First-principles data

reduced-density amorphous InGaZnO₄ (ρ = 5.53 g cm⁻³), In atom (neighbours O at 2.15, 2.15, 2.18, 2.22, 2.30 and 2.45 Å; H at 2.15 Å; nearest metal Zn at 2.93 Å; 2.15 Å from the defect) at interstitial H (charge 0; as H on metal; nearest metals Zn at 1.8 Å, In at 2.2 Å, In at 3.0 Å, Zn at 3.1 Å and Zn at 3.3 Å) / HSE06 on r2SCAN geometries (remark: a learned potential made the glass; the structure isn't a minimum in HSE06; this form is never the stable one in HSE06) / s-orbital spin population in the atom's PAW sphere -0.007 electrons / α minus β p-electron population in the atom's PAW sphere -0.001 electrons / d contribution to the atomic spin moment inside the PAW sphere 0.007 electrons